DFT results

When the (100) orthorhombic IrGe surface (space group Pnma) (8.3 Å slab) is calculated with PET-OMat-S (machine-learned potential), the surface energy is 1.92 J/m^2.

We ran optB88-vdW on the (110) Heusler GaRu2V surface (4.2 Å slab) (remark: doubtful: it includes the strain energy of another functional's geometry) and found that its surface energy is 2.30 J/m^2.

When the (110) orthorhombic CuNiLaCa surface (space group Amm2) (7.1 Å slab) is calculated with PET-OMat-S (machine-learned potential), the surface energy is 0.70 J/m^2.

When the (100) tetragonal IrRuLaB2 surface (space group I-4m2) (3.9 Å slab) is calculated with r²SCAN+SOC, the surface energy is 2.05 J/m^2.

We ran HSEsol on the (001) tetragonal RhTi2 surface (space group I4/mmm) (19.4 Å slab) (remark: doubtful: it includes the strain energy of another functional's geometry) and found that its surface energy is 3.25 J/m^2.

We ran LDA on the (0001) rhombohedral Nb3Ta4 surface (space group R-3m) (6.6 Å slab) (remark: doubtful: it includes the strain energy of another functional's geometry) and found that its surface energy is 2.90 J/m^2.

When the (111) surface of Mn2Rh6B (space group Fm-3m) (13.4 Å film) is calculated with PBEsol, the surface energy is 2.38 J/m^2.

When the (110) surface of AgBi2F8 (space group C2/m) (10.5 Å film) is calculated with HSE06 (remark: doubtful: it includes the strain energy of another functional's geometry), the surface energy is 0.23 J/m^2.

When the (110) tetragonal Sn2InAg surface (space group P4/mmm) (9.3 Å slab) is calculated with r²SCAN, the surface energy is 0.36 J/m^2.

We ran PBEsol on the (010) surface of Rh6CuAl5 (space group Cmmm) (18.8 Å film) and found that its surface energy is 2.34 J/m^2.

We ran r²SCAN on the (11-20) rhombohedral SnCdPb3S5 surface (space group R3m) (8.2 Å slab) and found that its surface energy is 0.21 J/m^2.

We ran HISS+SOC on the (010) surface of SrLaCuSe3 (space group P21/m) (6.2 Å film) (remark: doubtful: it includes the strain energy of another functional's geometry) and found that its surface energy is 0.78 J/m^2.

We ran SG4 on the (010) monoclinic Sr5BaO6 surface (space group C2/m) (5.5 Å slab) (remark: doubtful: it includes the strain energy of another functional's geometry) and found that its surface energy is 1.42 J/m^2.

When the (10-10) surface of Y3NiIn2Ga3 (space group P-62m) (18.4 Å film) is calculated with BEEF-vdW (remark: doubtful: it includes the strain energy of another functional's geometry), the surface energy is 0.87 J/m^2.

When the (001) surface of TaNb4 (space group I4/m) (9.8 Å film) is calculated with PBEsol, the surface energy is 2.64 J/m^2.

We ran MACE-MPA-0 (machine-learned potential) on the (100) tetragonal Ni5Pd2Fe surface (space group I4/mmm) (3.6 Å slab) and found that its surface energy is 1.81 J/m^2.